With r2SCAN+rVV10, we obtain for orthorhombic TaAuRb₂S₄ in Fddd, orthorhombic a first-neighbor distance r(Ta–S) of 2.30 angstrom, a first-neighbor distance r(Au–S) of 2.50 angstrom and a first-neighbor distance r(Rb–S) of 3.39 angstrom.
Calculations on rhombohedral ZnPt₂Sr in R3̄m, rhombohedral with r²SCAN yield a first-neighbor distance r(Pt–Zn) of 2.57 angstrom, a first-neighbor distance r(Sr–Pt) of 3.17 angstrom and a first-neighbor distance r(Sr–Zn) of 3.26 angstrom.
With r²SCAN, we obtain for tetragonal ZnCoMn₂N in P4/mmm, tetragonal a first-neighbor distance r(Co–N) of 1.88 angstrom, a first-neighbor distance r(Mn–N) of 1.97 angstrom and a first-neighbor distance r(Mn–Zn) of 2.72 angstrom.
Calculations on tetragonal Ga₂Ca₃ in P4/mbm, tetragonal with r²SCAN yield a nearest-neighbour spacing d(Ga–Ga) of 2.70 angstrom and a first-neighbor distance r(Ca–Ga) of 3.19 angstrom.
Calculations on tetragonal PbRbI₂F in P4/mmm, tetragonal with r2SCAN+rVV10 yield a first-neighbor distance r(Pb–F) of 2.34 angstrom, a first-neighbor distance r(Pb–I) of 3.20 angstrom and a first-neighbor distance r(Rb–I) of 3.96 angstrom.
With r2SCAN+rVV10, we obtain for monoclinic BiGaIn₂ in P2₁/m, monoclinic a first-neighbor distance r(Ga–Bi) of 2.98 angstrom and a first-neighbor distance r(In–Ga) of 3.02 angstrom.
With r2SCAN+rVV10, we obtain for tetragonal OsRb₂Cl₄F₂ in I4/mmm, tetragonal a first-neighbor distance r(Os–F) of 1.91 angstrom, a first-neighbor distance r(Os–Cl) of 2.36 angstrom and a first-neighbor distance r(Rb–Cl) of 3.35 angstrom.
With r2SCAN+rVV10, we obtain for CsYPuBr6 in P-31c a first-neighbor distance r(Y–Br) of 2.81 angstrom, a first-neighbor distance r(Pu–Br) of 2.99 angstrom and a first-neighbor distance r(Cs–Br) of 3.54 angstrom.
With r2SCAN+rVV10, we obtain for rhombohedral NpAc₃K₄S₈ in R3̄m, rhombohedral a first-neighbor distance r(Np–S) of 2.88 angstrom, a first-neighbor distance r(Ac–S) of 2.98 angstrom and a first-neighbor distance r(K–S) of 3.23 angstrom.
Calculations on ilmenite-type MnSnO3 in R-3 with r2SCAN+U yield a first-neighbor distance r(Sn–O) of 2.04 angstrom and a first-neighbor distance r(Mn–O) of 2.13 angstrom.
Calculations on monoclinic Au₄Ba₃Ge₂ in C2/m, monoclinic with r²SCAN yield a first-neighbor distance r(Au–Ge) of 2.55 angstrom and a first-neighbor distance r(Ba–Au) of 3.45 angstrom.
With r²SCAN, we obtain for orthorhombic Ni₅CaAs₃ in Cmcm, orthorhombic a first-neighbor distance r(Ni–As) of 2.25 angstrom and a first-neighbor distance r(Ca–As) of 3.07 angstrom.